Calculated properties

At the AM05 level, BaSrMg5Ag5 (space group Pmmm) (remark: doubtful: it includes the strain energy of another functional's geometry) shows a ΔEf of -0.21 eV per atom.
According to MS-B86bl, Ni6Al5Pb (space group Cmmm) (remark: doubtful: it includes the strain energy of another functional's geometry) has a ΔEf of -0.46 eV per atom.
At the rVV10 level, SnBrI (space group Pnma) (+0.5% biaxial strain parallel to (001)) shows a volume of 34.9 Å³/atom.
At the PBEsol0 level, Zr2HfS2Se4 (space group P3m1) (+0.75% biaxial strain parallel to (0001)) shows a calculated E_gap of 1.71 eV.
At the LDA level, Cr3AgO8 (space group C2/m) shows a maximum site-projected spin moment of 2.330 μ_B.
According to r2SCAN, CrRh5 (space group Cmmm) has a density of electronic states g(E) within roughly 0.2 eV on either side of the Fermi level of 0.904 states/eV per atom, a spin polarisation in the vicinity of the Fermi level of 24.17 % and a maximum site-projected spin moment of 2.539 μ_B.
At the LDA level, Ir2Bi5O12 (space group C2/m) (remark: doubtful: it includes the strain energy of another functional's geometry) shows a ΔEf of -1.39 eV per atom.
According to r2SCAN, YWN3 (space group P2_1/m) has a ΔEf of -1.22 eV per atom.